Calculated properties

Q: What does r2SCAN ΔSCF on HSE06 geometries give for an O atom (bonded to 3 Hf at 2.03 to 2.14 Å; 2.8 Å from the defect's centre; 7.2 Å into the amorphous HfO2 from the interface) at an O vacancy (charge 0; 6.6 Å into the amorphous HfO2 from the interface) in a stack of HfO2 layer on the (001) surface of silicon (remark: atoms' shifts narrowly missed their lab check; one small model of the interface)?
A: The O 1s core-level shift relative to the same atom in the defect-free structure is -0.06 eV.

Task: estimate the DFT (r2SCAN) result for a vacant O site near the interface of SiO2 on 4H-SiC (0001) and (000-1) (5.6 Å into the amorphous SiO2 from interface 2, the C face, (000-1), of 4H-SiC against SiO2, total charge 0, reaction: Si-Si + H2O → Si-OH + H-Si) (remark: one path at one site in one model; an end point may not be fully relaxed; only H's modes are counted; not checked against measurements).
Answer: ΔE_ZPE‡ (forward, H) -0.159 eV, ZPE correction to the forward barrier (D) -0.112 eV, zero-point shift of the backward barrier, protium -0.092 eV, ΔZPE‡_rev (D) -0.065 eV, change in reaction energy due to zero-point energy, for hydrogen -0.067 eV and ZPE(final state) − ZPE(initial state), D isotope -0.047 eV

Task: estimate the DFT-PBEsol result for Er:HfO2 in the antipolar Pbca phase, 6.25 cation% Er, with compensating V_O on 1.56% of O sites (epitaxial constraint: polar phase (001), biaxial strain +2%, orientation of lowest energy for this phase, 1 SQS, Hf30Er2O63) (remark: not checked against measurements).
Answer: shortest edge length of the pseudo-cubic unit cell 4.945 Å, middle pseudocubic lattice parameter 5.132 Å and longest edge of the pseudocubic cell 5.345 Å

Task: estimate the RPBE on r2SCAN geometries result for interstitial Fe in TiAlN2 (I41/amd) (an ordered alloy).
Answer: μ(Fe) 0.27 μB

Task: estimate the HSE06-D3(BJ) on r2SCAN+rVV10 geometries result for one N atom on a suspended h-BN monolayer with a B-centred tetravacancy (the B and its three nearest neighbours removed) (at the transition state for permeation) (remark: bonds of the sheet break open; changing places with one of the sheet's atoms may be far easier).
Answer: net spin magnetic moment μ_s 1 μB and calculated band gap at Γ for a periodic sheet of 68 atoms 2.69 eV

Q: What does DFT (r2SCAN) give for argon in an interstitial position (Ar_i) in Mo3Al (#223) (most stable position, Ar coordination: 3 Mo + 2 Al) (remark: rough, from a coarse k-mesh)?
A: The relaxation volume ΔV_rel is 23.3 Å³.

Task: estimate the PBEsol ΔSCF on r2SCAN+rVV10 geometries result for an O atom (in HOZn; bonded to H and Zn; accepting an H bond from O) of the adsorbed product of the step O-ZnEt* + H2O → O-Zn(OH)* + C2H6 (earlier: ZnEt2 binds at O-H and loses Et as C2H6) on SnO2(110) (rutile), hydroxylated, with 4.7 terminal OH/nm² and 4.7 bridging OH/nm² (adsorption density 0.78 nm⁻²) (remark: its lab check passed, but had no case like this; the product may have lower forms).
Answer: O 1s binding energy (referenced to the vacuum level of the adsorbate-free surface, calibrated to one measured line) 536.34 eV and O 1s chemical shift referenced to the substrate's own O 1s line 0.39 eV

Q: What does TASK give for Pt on Si's site with added H near the interface of SiO2 on Si(001) (3.6 Å into the Si from interface 1) (remark: one site in one model; one charge is only metastable; not checked against measurements)?
A: The -1/-2 trap level above the silicon valence band edge is 1.31 eV.

Task: estimate the r2SCAN+rVV10 result for an N atom (bonded to 3 H, and to Ti of the surface) of intact adsorbed NH3 on hydroxylated anatase TiO2(001) at a terminal OH coverage of 4.7 nm⁻² (adsorption density 0.78 nm⁻²) (remark: the real surface's full reconstruction is left out; at best metastable, as a reacted form is lower).
Answer: shortest N–H bond length 1.01 Å, largest bond length d(N–H) 1.02 Å, d(N–Ti_surf) 2.27 Å and height above the topmost non-hydrogen atom of the adsorbate-free surface 0.5 Å

Task: estimate the DFT-PBEsol result for wurtzite Al0.67Sc0.33N alloyed with Ca and Ti at 8.33% and 8.33% of the cation sites, respectively (zero external stress, random alloy modelled by one Al24Sc16Ti4Ca4N48 SQS) (remark: the same calculation in r2SCAN+rVV10 missed its lab check).
Answer: optical dielectric constant normal to the c-axis 5.95 and high-frequency relative permittivity ε_∞ along c 6.33

Task: estimate the RPBE result for tungsten replacing nickel at the pure edge (1/2)⟨110⟩ dislocation in Ni (#225) (b = 1/2⟨110⟩, line direction ⟨112⟩, slip plane (111), defect spacing of 8.7 Å along the line).
Answer: d_NN(W) in the bulk 2.53 Å, Löwdin charge of W in the bulk -0.10 e and Hirshfeld-projected atomic moment of tungsten at a bulk site, away from the dislocation 0.17 μB

Task: estimate the r2SCAN with HSE06 band edges result for tantalum on the gallium site (TaGa) in Ga3AlP4 (#215) (ordered compound, μ_i set to the pure elements) (remark: not checked against measurements).
Answer: ΔH_f (E_F = E_VBM + E_g/2) 2.10 eV and energetically most favorable charge state, Fermi level halfway between VBM and CBM 0.00 e

Q: What does DFT (r2SCAN) give for an arsenic dangling bond with three Ga neighbours plus an added Cl atom, near the interface of a HfO2 on GaAs(110) stack (1.1 Å into the GaAs from interface 2, lower (110) face of GaAs against HfO2) (remark: one site in one model; shallow levels aren't counted; a lower structure may be missing; the passivant doesn't stay bonded at the defect; the defect moves or rebonds away from this site; its depth differs with its charge)?
A: The most stable defect charge state with the Fermi energy at the valence-band maximum of GaAs is -1 e and the thermodynamically stable charge state at E_F = E_CBM in GaAs is -2 e.

Task: estimate the rev-vdW-DF2//r2SCAN+rVV10 result for MoCl5 adsorbed on F-terminated Si(100)-(2×1) with one F per dimer atom (associative (non-dissociative) adsorption at 0.85 nm⁻²) (remark: not checked against measurements; at best metastable, as a reacted form is lower in r2SCAN+rVV10).
Answer: E_ad (negative values indicate attraction to the surface) -0.53 eV

Q: What does DFT (r2SCAN) give for the (10-10) surface of Pd2Al3 (P-3m1) (D513 structure, 18.2 Å slab, cut between atomic planes 1.22 Å apart, with Al outermost on one side and Pd and Al on the other, reconstructed in a cell of 5.16 × 8.43 Å, on the side cut with Al outermost, for the Al atom 0.09 Å below the outermost atom)?
A: The Bader effective charge Q is 0.76 e and the d_min(Al-Al) is 2.574 Å.

Task: estimate the optB88-vdW//rev-vdW-DF2 result for the reaction Ru(tmm)(CO)3* → Ru(CH2C(CH)CH2)(CO)3* + H* on Ru(10-15) precovered with 11.8 H per nm² (1.69 nm² cell, tmm: trimethylenemethane) (remark: the same calculation in rev-vdW-DF2 missed its lab check on clean surfaces' barriers; a ligand is bound by another atom than usual).
Answer: reaction barrier measured from the adsorbed reactant 1.17 eV